Computed values

[HSE06 on r2SCAN geometries] low-density non-crystalline InGaZnO4 (mass density 5.24 g/cm³), In atom (neighbours O at 2.05, 2.17, 2.18, 2.20, 2.32 and 2.60 Å; nearest metal Zn at 3.13 Å; 4.5 Å from the defect) at an O vacancy (charge +1; the missing O was bonded to 2 Ga and 1 Zn; nearest metals Ga at 1.8 Å, Ga at 1.8 Å, Zn at 2.2 Å, Ga at 3.2 Å and In at 3.4 Å) (remark: a learned potential made the glass; this form is never the stable one in HSE06): s-channel spin population in the atom's projector augmented-wave sphere = 0.003 electrons, p-electron spin moment of the atom within its PAW sphere = 0.001 electrons, spin-up minus spin-down d occupation in the atom's PAW sphere = 0.001 electrons